Crystal & Symmetry & System & Theory & Remark & Result \\
\hline
HfNBr3 adsorbed on Hf/N-terminated HfN(100) & - & - & rev-vdW-DF2 & - & net Bader charge on the adsorbate -1.42 e; work function change on adsorption (one adsorbate per 1.03 nm²) 1.19 eV; highest harmonic wavenumber of the adsorbate 750 cm-1 \\
4H-SiC & P6$_{3}$mc & Mg-Be pair (Mg$_{\mathrm{Si}}$–Be$_{\mathrm{Si}}$), on two quasi-cubic Si lattice sites, total spin moment 0 μB in the -2 charge state and 1 μB in the -3 charge state, a metastable rather than ground state in the -3 charge state & HSE06 & the spin is unsure; the pair isn't bound at some charges; such barriers missed their lab check, and real ones can be far lower & classical capture barrier from the configuration-coordinate curves (electron capture at charge -2) 0.18 eV; Marcus capture barrier (electron capture at charge -2) 0.57 eV \\
pristine Co(0001) & - & C atom (in C2H6Al; bonded to 3 H and Al; one of 2 alike) of the adsorbed product of the step AlMe3 → AlMe2* + Me*, adsorbed at a surface density of 1.19 × 10¹⁴ per cm² & PBEsol ΔSCF on r²SCAN+rVV10 geometries & its lab check passed, but had no case like this; the product may have lower forms & core-level C 1s binding energy (from the Fermi level, calibrated to one measured line) 283.09 eV \\
Ge(100)(2×1)-H, one H atop each dimer atom & - & etch step (*Ge)2(*GeH)GeCl + Cl(g) → (*Ge)2GeCl2 + *GeH• (Cl• breaking the Ge-Ge dimer bond), 1.28 nm² supercell & r²SCAN+rVV10 & not checked against measurements; without the halogen atom's spin-orbit coupling & reaction energy (from the separated reactants to the product) -1.88 eV \\
a-In–Ga–Zn–O with cation ratio In:Ga:Zn = 2:1:2 & - & Zn atom (bonded to 4 O at 1.89 to 1.99 Å), no defects, quench #7 & r²SCAN & such values missed their lab check; a learned potential made the glass & quadrupole coupling C_Q of ⁶⁷Zn -15.6 MHz; field-gradient asymmetry η 0.71 \\
gas-phase proton-transfer reaction Ti(OH)$_{2}$Br$_{2}$ + H$_{2}$O → Ti(OH)$_{3}$Br + HBr & - & - & transition-state theory with Eckart tunneling on ωB97M-V//ωB97X-D3(BJ) & this method missed its lab check on rates & log10 of the reaction probability per collision (100 °C, high-pressure limit) -7.7; log10 of the reaction probability per collision (200 °C, high-pressure limit) -7.0; log10 of the reaction probability per collision (300 °C, high-pressure limit) -6.6; log10 of the reaction probability per collision (400 °C, high-pressure limit) -6.2 \\
tetragonal MgF$_{2}$ & - & Ru at an interstitial site & HSE06 & a lower state may be missing; this method missed its lab check on levels & emission width at 300 K (hole capture at charge +1) 0.94 eV \\
decomposition of surface-bound Mo(PF$_{3}$)$_{4}$ to surface-bound Mo(PF$_{3}$)$_{3}$ and PF$_{3}$ on silicon-terminated Mo$_{5}$Si$_{3}$(110) & - & - & RPBE//rev-vdW-DF2 & no saddle was found on the path & energy of the proposed path's top above the adsorbed reactant 1.17 eV \\
2H-AlN & - & Y-B pair (Y$_{\mathrm{Al}}$–B$_{\mathrm{Al}}$), lowest-energy configuration for each charge state & DD-r²SCAN & not checked against measurements & relaxation volume (charge +1, Fermi level at the valence band top) 8.4 Å³; relaxation volume (charge +1, Fermi level at the conduction band bottom) 15.5 Å³; slope of the formation energy with tensile biaxial strain in the (001) plane (charge +1, Fermi level at the valence band top) -147 meV/%; slope of the formation energy with tensile strain under uniaxial stress along [100] (charge +1, Fermi level at the valence band top, minimum over orientations) -97 meV/%; slope of the formation energy with tensile strain under uniaxial stress along [100] (charge +1, Fermi level at the valence band top, maximum over orientations) 36 meV/% \\
clean GaP(110) surface & - & etch step HBr(g) → Br (on 1 Ga) + H (on 1 P) (HBr splitting its H-Br bond, starting over Ga and P), 1.25 nm² supercell & RPBE//r²SCAN+rVV10 & not checked against measurements & adsorption energy before reaction (negative if bound) 0.06 eV; reaction energy (from the separated reactants to the product) -0.91 eV; energy of the same dissociation (from the separated reactants to its lowest product found, which may be bonded otherwise than in the equation) -1.10 eV \\
cubic CoSi$_{2}$ & Fm$\bar{3}$m & Zn at an interstitial site & PBEsol on r²SCAN geometries & not checked against measurements; it pushes an atom of Co off its site & solution energy (against bulk Zn) 1.43 eV \\
amorphous Ga2O3 & - & O atom (bonded to 3 Ga; 2.42 Å from the defect) at an O vacancy (charge +2; the missing O was bonded to 4 Ga; nearest metals Ga at 2.0 Å, Ga at 2.1 Å, Ga at 2.5 Å, Ga at 2.7 Å and Ga at 3.1 Å) & LAK on r²SCAN geometries & such values missed their lab check; a learned potential made the glass & quadrupole coupling C_Q of ¹⁷O 5.75 MHz \\
C DB (three Si back bonds) with the DB atom replaced by Al near the interface of SiO$_{2}$ on the (0001) and (000-1) faces of 4H-SiC & - & at a depth of 0.9 Å in 4H-SiC, measured from interface 2 between its C face (000$\bar{1}$) and SiO$_{2}$ & r²SCAN & one site in one model; one charge is only metastable; its depth differs with its charge; the same calculation in HSE06 missed its lab check & transition level above valence band of 4H-SiC (-1/-2) 3.04 eV \\
cubic CoSi & P2$_{1}$3 & sulfur trapped by the silicon vacancy, S coordinated by 7 Co and 6 Si & r²SCAN & - & Bader charge of S -0.64 e; Bader volume of S 12.6 Å³ \\
reaction HI* → H* + I* on Ir(111) precovered with 3.1 acac per nm² & - & 1.61 nm² cell, acac: acetylacetonate & harmonic transition-state theory on optB88-vdW//rev-vdW-DF2 & the same calculation in rev-vdW-DF2 missed its lab check on clean surfaces' barriers; the layer has a lower arrangement that the search missed; the barrier may be far too high, as the path may not begin at the reactant's lowest pose; the layer rearranges into a higher form than its reference, and a lower one may exist; the search may have missed a lower arrangement of the layer; the saddle is mainly another motion than the bond's breaking & log10 of the forward rate constant in s⁻¹ (200 °C) 4.6; log10 of the forward rate constant in s⁻¹ (300 °C) 6.0; log10 of the forward rate constant in s⁻¹ (400 °C) 6.9; log10 of the reaction probability per collision from the gas (300 °C, if the layer doesn't block it) -5.9 \\
HfO$_{2}$(001) (monoclinic, clean surface) & - & surface Hf atom (bonded to 6 O; 0.8 Å below the adsorbate-free surface's top heavy atom) beside intact adsorbed SiMe3Cl, adsorbed at a surface density of 0.95 × 10¹⁴ per cm² & r²SCAN+rVV10 & the surface is metastable, as it has a lower form; at best metastable, as a reacted form is lower; a bond of the surface opens & shortest bond length Hf-O 2.02 Å; longest bond length Hf-O 2.27 Å \\
a-In–Ga–Zn–O with cation ratio In:Ga:Zn = 3:1:1 & - & hydroxyl's O at interstitial H (charge -1; with two electrons trapped on metals) & HSE06 on r²SCAN geometries & such values missed their lab check; a learned potential made the glass; most sites may ionize in a larger cell; some sites aren't minima in HSE06; most sites include a lasting rearrangement of the glass; most sites are probably less stable than at charge +1 & size of the quadrupole coupling C_Q of ¹⁷O (mean over the 4 sites where it's bonded to 1 In and 2 Zn) 4.24 MHz \\
triclinic ordered GeSe$_{0.25}$S$_{0.75}$ & P$\bar{1}$ & Sn-for-Ge substitution, alloy with ordered site occupancy, 2i crystallographic site with 3 adjacent sulfur atoms, 2.44 Å away on average & r²SCAN+rVV10 & - & Bader charge of the Sn atom (defect charge 0) 1.05 e \\
reaction Rh(acac)(cod)* → Rh(cyclo[CH2CH2CHCHCH2CHCHCH])(acac)* + H* on Rh(211) precovered with 4.5 Si per nm² & - & 1.78 nm² cell, acac: acetylacetonate, cod: 1,5-cyclooctadiene & rev-vdW-DF2 & - & C-H distance in the transition state (breaking bond) 1.36 Å; magnitude of the transition state's imaginary frequency (rigid slab) 378 cm-1; net Bader charge on the adsorbate in the transition state -1.17 e; zero-point correction to the forward barrier -0.23 eV \\
molecular O$_{2}$ interstitial defect in amorphous GaZnO (Ga/Zn = 1/1) & - & mean of sites neighboring voids, ε$_{F}$ at the CBM, chemical potential set by O$_{2}$ gas & DD-PBE0 & a learned potential made the glass; not checked against measurements, and a related check on crystals missed; without dispersion & formation energy (charge 0) 0.95 eV; formation energy (charge -1) -0.56 eV; formation energy (charge -2) -2.00 eV \\
reaction NH* → H* + N* on Al/Co-terminated CoAl(110) precovered with 14.3 Al per nm² & - & supercell area of 0.91 nm² & harmonic transition-state theory on rev-vdW-DF2 & this method missed its lab check on clean surfaces' barriers; the surface itself rearranges & log10 of the backward rate constant in s⁻¹ (300 °C, per site at unit coverages) -2.4 \\
near-interfacial H_i defect in the a-Al$_{2}$O$_{3}$/single-layer MoS$_{2}$ heterostructure & - & depth 0.1 Å in 1L-MoS$_{2}$ (from interface 2), 1 O neighbours at q = +1, 1 Al neighbours at q = -1 & HISS & one site in one model; one charge is only metastable; includes a wider rearrangement of the stack; its depth differs with its charge; the same calculation in HSE06 missed its lab check & transition level above valence band of monolayer MoS2 (+1/-1) 3.83 eV \\
thermal atomic layer deposition of Cu on Cu(111) using [CuCl]3 and Si$_{2}$H$_{6}$ & - & doses: 10 Pa for 2 s then 100 Pa for 10 s, with 5 s purges & a mean-field microkinetic model on RPBE//rev-vdW-DF2 (worse than guessing on published processes) & this model missed its lab check; growth may be false or begin too cold, as the functionals may put it too far downhill; some by-products' volatility is assumed; unlimited, CVD-like growth from an endless supply of gas; growth counts as unlimited only by its amount, and may be saturated & net Cu growth per cycle (200 °C) 34 atoms/nm²; net Cu growth per cycle (300 °C) 33 atoms/nm² \\
adsorbed Ga monomer on the clean (0001) surface of beta-Si$_{3}$N$_{4}$ & - & - & r²SCAN+rVV10 & this method missed its lab check on metal adatoms; the surface is metastable, as it has a lower form; one such structure, met by chance & adsorption energy from the free atom, once it has entered or rearranged the surface -3.508 eV \\